Computed values

rhombohedral InGa₂B₂Bi₅ (R3m, No. 160), at the lattice parameters of InGa₂B₂Sb₅ / r2SCAN / mean distance to the nearest neighbour: 2.471 Å / mean distance from the Bi site to its first shell of neighbours: 2.515 Å
Ag2SnSiTe4 (P1), +4.5% uniaxial strain along [010], other dimensions held / PBEsol / mean distance to the nearest neighbour: 2.633 Å / shortest distance from Te to its first shell of neighbours: 2.483 Å / longest distance from Te to its first shell of neighbours: 3.512 Å
Cr2HgN (Pmmn), on the lattice of Cr2AuN / PBEsol (remark: doubtful) / mean distance to the nearest neighbour: 2.066 Å / mean distance from the Hg site to its 12 nearest neighbours: 2.814 Å
tetragonal CsRbIrCl₄Br₂ (I4̄m2, No. 119), +3.6% biaxial strain parallel to (001), zero out-of-plane strain / r2SCAN / mean distance to the nearest neighbour: 2.674 Å / shortest distance from Br to its first shell of neighbours: 2.469 Å / longest distance from Br to its first shell of neighbours: 2.469 Å
Ba3Zr2O7 (Immm), on the lattice of Ba3Ti2O7 / r2SCAN / mean distance to the nearest neighbour: 2.176 Å / mean distance from the Zr site to its 6 nearest neighbours: 2.034 Å
SnPtS3Te (P3m1), +1.6% uniaxial strain along [11-20], other dimensions held / r²SCAN+rVV10 / mean distance to the nearest neighbour: 2.554 Å / shortest distance from Pt to its first shell of neighbours: 2.422 Å / longest distance from Pt to its first shell of neighbours: 2.439 Å
rhombohedral RbCd₄P₂Sb (R3̄m, No. 166), at the lattice parameters of RbCd₄P₂As / r2SCAN / mean distance to the nearest neighbour: 2.714 Å / mean distance from the Sb site to its 6 nearest neighbours: 2.881 Å
Hf2MoSi2 (C2/m), on the lattice of Hf2FeSi2 / PBEsol / mean distance to the nearest neighbour: 2.444 Å / mean distance from the Mo site to its 4 nearest neighbours: 2.371 Å
orthorhombic CaMgW₄O₁₀ (Amm2, No. 38), at the lattice parameters of CaMgV₄O₁₀ / r2SCAN / mean distance to the nearest neighbour: 1.923 Å / mean distance from the W site to its first shell of neighbours: 1.839 Å
rutile SnO2 (P42/mnm), +0.75% shear strain between [110] and [001] / HSE06 / mean distance to the nearest neighbour: 2.059 Å / shortest distance from Sn to its first shell of neighbours: 2.058 Å / longest distance from Sn to its first shell of neighbours: 2.067 Å
orthorhombic Ba₂Bi₂O₅ (Ima2, No. 46), -4.5% biaxial strain parallel to (001), zero out-of-plane strain / HSE06 / mean distance to the nearest neighbour: 2.180 Å / shortest distance from Bi to its first shell of neighbours: 2.026 Å
tetragonal Mg₄Ni₃In (P4/mmm, No. 123), at the lattice parameters of Mg₄Pd₃In / r2SCAN / mean distance to the nearest neighbour: 2.755 Å / mean distance from the Ni site to its first shell of neighbours: 2.869 Å
monoclinic WO₃ (P2₁/c, No. 14), +3% shear deformation between [010] and [001] / HSE06 / mean distance to the nearest neighbour: 1.777 Å / shortest distance from O to its first shell of neighbours: 1.760 Å / longest distance from O to its first shell of neighbours: 1.971 Å
C6H8N2O2 (P21/c), +2.4% biaxial strain in the (001) plane, other dimensions held / r²SCAN+D3(BJ) / mean distance to the nearest neighbour: 1.163 Å / shortest distance from N to its first shell of neighbours: 1.286 Å / longest distance from N to its first shell of neighbours: 1.372 Å
orthorhombic KNi₂Sb₂P₂ (Immm, No. 71), +1.5% shear deformation between [010] and [001] / r2SCAN / mean distance to the nearest neighbour: 2.463 Å / shortest distance from Sb to its first shell of neighbours: 2.508 Å / longest distance from Sb to its first shell of neighbours: 2.599 Å
hexagonal Rb₂AgCuTe₂ (P6̄m2, No. 187), at the lattice parameters of K₂AgCuTe₂ / PBEsol / mean distance to the nearest neighbour: 2.959 Å / mean distance from the Rb site to its 12 nearest neighbours: 3.602 Å